Simulation summary

With r2SCAN meta-GGA, we obtain for the (001) facet of tetragonal NbO2 (I41/amd, no. 141) a surface energy of 0.93 J/m2. With r2SCAN meta-GGA, we obtain for Ni3In2Se2 (R-3m) a formation energy of -0.36 eV/atom. Calculations on cubic DyNi4Cd (F-43m, no. 216) with r2SCAN meta-GGA yield a formation energy of -0.34 eV/atom. With AMSET without the carriers' screening of phonons (r²SCAN's bands fitted to HSE06's, with spin-orbit coupling), we obtain for monoclinic Si2Te3 (C2/c, no. 15) a mobility of electrons at 600 K by AMSET of 21 cm²/(V s), a peak power factor with electrons at 600 K by AMSET of 22.0 μW/(cm K²), a Seebeck coefficient with 10¹⁹ electrons per cm³ at 600 K by AMSET of -510 μV/K, a peak figure of merit with electrons at 600 K for an assumed lattice of 0.99, a mobility of electrons at 600 K by AMSET along the second-best axis of 10 cm²/(V s) and a rate at which polar phonons scatter electrons in the pure crystal at 600 K of 64.8 per ps. Calculations on triclinic SbNOF8 (P1, no. 1) (without spin polarization) with r²SCAN+rVV10 yield a density of 3.62 g/cm³ and a cohesive energy of 3.23 eV/atom. With HSE06 hybrid DFT, we obtain for orthorhombic AsCl5 (Pmmn, no. 59) a calculated band gap of 2.39 eV. With r2SCAN meta-GGA, we obtain for tetragonal Ti3TcZn (I4mm, no. 107) (spin-orbit: if heavy) a logarithmic mean energy of the phonons that couple in r2SCAN, with any correction for spin-orbit coupling of 19.7 meV, a London penetration depth without defects in r2SCAN, with any correction for spin-orbit coupling of 70 nm, a coherence length without defects in r2SCAN, with any correction for spin-orbit coupling of 135 nm, a spread of the superconducting gap over the Fermi surface in r2SCAN, with any correction for spin-orbit coupling of 43 % and a product of λ and the phonons' mean square energy in r2SCAN, with any correction for spin-orbit coupling of 279 meV². Calculations on monoclinic Tl4BaTe7 (C2, no. 5) with r²SCAN+rVV10 yield a magnetic moment of 0.00 μB/atom. Calculations on VOs3BeB7 (P63mc) with r2SCAN meta-GGA yield a phonon-limited resistivity at 300 K along the best direction in r2SCAN of 6.85 μΩ cm, a ratio of the highest to the lowest resistivity by direction in r2SCAN of 9.32, a phonon-limited resistivity at 77 K by Ziman's formula in r2SCAN of 1.57 μΩ cm, a rise of the phonon-limited resistivity with temperature at 300 K of 0.442 % per K, a Drude lifetime of the electrons at 300 K in r2SCAN of 14.3 fs and a plasma energy in r2SCAN of 4.50 eV. Calculations on MgRh2TiO6 (Pc) with r²SCAN+U yield a volume of 10.0 Å³/atom. Calculations on monoclinic K5InSe4 (P21/c, no. 14) with r²SCAN+rVV10 yield a magnetic moment of 0.00 μB/atom. With r²SCAN+U, we obtain for monoclinic Cu3V2O8 (P21/c, no. 14) a free path beyond which half of the heat is carried at 300 K by the Boltzmann equation in r2SCAN+U of 50.2 nm and a share of the heat-carrying phonons' scattering that is by four-phonon collisions at 300 K by the Boltzmann equation in r2SCAN+U of 10.6 %.